Computed values

Formula & Symmetry & Theory & Result \\
\hline
tetragonal molybdenum platinum oxide MoPtO4 & I41md & MACE-MPA-0 (machine-learned potential) & G_VRH 70.06 GPa; E_VRH 188.7 GPa; elastic stiffness coefficient c11 353.6 GPa; elastic stiffness coefficient c12 65.99 GPa; elastic stiffness coefficient c13 158.1 GPa; elastic stiffness coefficient c33 414.5 GPa \\
hexagonal CaGe2Si2 & P63/mmc & PET-OMAD-S (machine-learned potential) & G_VRH 31.23 GPa; E_VRH 80.21 GPa; elastic stiffness coefficient c11 104.0 GPa; elastic stiffness coefficient c12 63.81 GPa; elastic stiffness coefficient c13 38.06 GPa; elastic stiffness coefficient c33 82.21 GPa \\
TiTaSi2 & Pmc21 & PET-OMat-S (machine-learned potential) & G_VRH 98.29 GPa; E_VRH 248.2 GPa; VRH Poisson's ratio 0.262; longitudinal sound velocity vl (polycrystalline) 6.243 km/s; transverse elastic wave velocity in the polycrystal 3.543 km/s; Debye temperature derived from elastic moduli 474.4 K \\
orthorhombic Ti2CSi & Pmn21 & PET-OMat-S (machine-learned potential) & G_VRH 90.17 GPa; E_VRH 227.6 GPa; VRH Poisson's ratio 0.262; longitudinal sound velocity vl (polycrystalline) 7.804 km/s; transverse elastic wave velocity in the polycrystal 4.431 km/s; Debye temperature derived from elastic moduli 635.8 K \\
tetragonal sodium potassium palladium hydride NaKPdH2 & I4mm & DFT (PBEsol) & G_VRH 10.82 GPa; E_VRH 27.35 GPa; elastic stiffness coefficient c11 37.86 GPa; elastic stiffness coefficient c12 19.15 GPa; elastic stiffness coefficient c13 10.20 GPa; elastic stiffness coefficient c33 25.67 GPa \\
cubic Lu-Ni-Zn compound Lu2NiZn & Fm-3m & PET-OMat-S (machine-learned potential) & G_VRH 30.82 GPa; E_VRH 82.26 GPa; elastic stiffness coefficient c11 124.3 GPa; elastic stiffness coefficient c12 62.10 GPa; elastic stiffness coefficient c44 30.64 GPa; VRH Poisson's ratio 0.335 \\
monoclinic Zn2Ag2TeO6 & C2/m & MACE-MPA-0+D3(BJ) (machine-learned potential) & G_VRH 21.13 GPa; E_VRH 56.87 GPa; VRH Poisson's ratio 0.346; longitudinal sound velocity vl (polycrystalline) 3.847 km/s; transverse elastic wave velocity in the polycrystal 1.867 km/s; Debye temperature derived from elastic moduli 258.0 K \\
In4AlN5 & R3m & PET-OMAD-S (machine-learned potential) & G_VRH 55.06 GPa; E_VRH 146.1 GPa; elastic stiffness coefficient c11 223.8 GPa; elastic stiffness coefficient c12 99.41 GPa; elastic stiffness coefficient c13 87.36 GPa; elastic stiffness coefficient c33 270.5 GPa \\
In5AlP6 & P3m1 & GFN1-xTB (tight binding) & G_VRH 26.08 GPa; E_VRH 69.36 GPa; elastic stiffness coefficient c11 103.5 GPa; elastic stiffness coefficient c12 51.22 GPa; elastic stiffness coefficient c13 43.08 GPa; elastic stiffness coefficient c33 130.3 GPa \\
rhombohedral magnesium nickel arsenide Mg2Ni3As & R-3m & MACE-MPA-0 (machine-learned potential) & G_VRH 53.46 GPa; E_VRH 138.3 GPa; elastic stiffness coefficient c11 180.2 GPa; elastic stiffness coefficient c12 67.99 GPa; elastic stiffness coefficient c13 70.62 GPa; elastic stiffness coefficient c33 235.3 GPa \\
trigonal Hg6SSe4Te & P3m1 & Stillinger-Weber (force field) & G_VRH 17.74 GPa; E_VRH 47.69 GPa; elastic stiffness coefficient c11 74.29 GPa; elastic stiffness coefficient c12 40.05 GPa; elastic stiffness coefficient c13 37.36 GPa; elastic stiffness coefficient c33 82.18 GPa \\
rhombohedral As2SSe2 & R-3m & rVV10 & G_VRH 26.46 GPa; E_VRH 65.74 GPa; elastic stiffness coefficient c11 113.7 GPa; elastic stiffness coefficient c12 26.17 GPa; elastic stiffness coefficient c13 23.19 GPa \\
hexagonal chromium diphosphide & P63/mmc & optB88-vdW+U & G_VRH 49.89 GPa; E_VRH 132.8 GPa; elastic stiffness coefficient c11 145.6 GPa; elastic stiffness coefficient c12 114.2 GPa; elastic stiffness coefficient c13 76.81 GPa \\
hexagonal Ru-Ni compound Ru2Ni & P-62m & MACE-MPA-0 (machine-learned potential) & G_VRH 128.7 GPa; E_VRH 334.8 GPa; elastic stiffness coefficient c11 469.3 GPa; elastic stiffness coefficient c12 209.4 GPa; elastic stiffness coefficient c13 173.2 GPa; elastic stiffness coefficient c33 469.8 GPa \\
triclinic Ir2Co2Sb4TeSe3 & P1 & PET-OMat-S (machine-learned potential) & G_VRH 66.07 GPa; E_VRH 165.4 GPa; maximum zone-centre vibrational frequency of the computational cell 260.5 cm⁻¹; enthalpy of mixing ΔH_mix from the R3 end members Ir4Sb4TeSe3 and Co4Sb4TeSe3 4.770 meV atom⁻¹; VRH Poisson's ratio 0.252; longitudinal sound velocity vl (polycrystalline) 4.608 km/s \\
monoclinic Ga2CaSiP3N & Cm & SevenNet-0 (machine-learned potential) & G_VRH 21.28 GPa; E_VRH 57.18 GPa; maximum zone-centre vibrational frequency of the computational cell 663.0 cm⁻¹; VRH Poisson's ratio 0.344; longitudinal sound velocity vl (polycrystalline) 5.080 km/s; transverse elastic wave velocity in the polycrystal 2.479 km/s \\
orthorhombic BiScAs2O8 & Pnc2 & SevenNet-0 (machine-learned potential) & G_VRH 37.13 GPa; E_VRH 101.2 GPa; maximum zone-centre vibrational frequency of the computational cell 819.4 cm⁻¹; enthalpy of mixing ΔH_mix from the Pbcn end members BiAsO4 and ScAsO4 24.67 meV atom⁻¹; VRH Poisson's ratio 0.363; longitudinal sound velocity vl (polycrystalline) 5.399 km/s \\
tetragonal Co-Rh-Al compound CoRh4Al5 & P4/m & MACE-MPA-0 (machine-learned potential) & G_VRH 105.6 GPa; E_VRH 269.7 GPa; elastic stiffness coefficient c11 338.3 GPa; elastic stiffness coefficient c12 124.0 GPa; elastic stiffness coefficient c13 140.6 GPa; elastic stiffness coefficient c33 324.4 GPa \\
chalcopyrite TlCuSe2 & - & DFT (PBEsol) & G_VRH 18.92 GPa; E_VRH 51.06 GPa; elastic stiffness coefficient c11 70.39 GPa; elastic stiffness coefficient c12 49.52 GPa; elastic stiffness coefficient c13 48.97 GPa; elastic stiffness coefficient c33 71.59 GPa \\
SrPdCd & P-6m2 & SevenNet-l3i5 (machine-learned potential) & G_VRH 12.68 GPa; E_VRH 34.25 GPa; elastic stiffness coefficient c11 81.70 GPa; elastic stiffness coefficient c12 59.37 GPa; elastic stiffness coefficient c13 28.46 GPa; elastic stiffness coefficient c33 29.40 GPa \\
hexagonal Al3CuAuNiZr3 & P-6 & PET-OMat-S (machine-learned potential) & G_VRH 53.23 GPa; E_VRH 139.6 GPa; elastic stiffness coefficient c11 183.9 GPa; elastic stiffness coefficient c12 71.73 GPa; elastic stiffness coefficient c13 111.7 GPa; elastic stiffness coefficient c33 153.3 GPa \\
cubic hafnium manganese cobalt germanide HfMnCoGe & F-43m & GAM & G_VRH 119.5 GPa; E_VRH 296.2 GPa; elastic stiffness coefficient c11 338.4 GPa; elastic stiffness coefficient c12 115.2 GPa; elastic stiffness coefficient c44 125.0 GPa; VRH Poisson's ratio 0.240 \\
tetragonal Li2Na2SSe & P4mm & PET-OMat-S (machine-learned potential) & G_VRH 22.67 GPa; E_VRH 55.08 GPa; elastic stiffness coefficient c11 71.10 GPa; elastic stiffness coefficient c12 6.06 GPa; elastic stiffness coefficient c13 19.01 GPa; elastic stiffness coefficient c33 59.46 GPa \\
rhombohedral Ni-Co compound Ni2Co3 & R-3m & MACE-MPA-0 (machine-learned potential) & G_VRH 107.1 GPa; E_VRH 274.6 GPa; elastic stiffness coefficient c11 375.2 GPa; elastic stiffness coefficient c12 139.4 GPa; elastic stiffness coefficient c13 114.2 GPa; elastic stiffness coefficient c33 397.8 GPa \\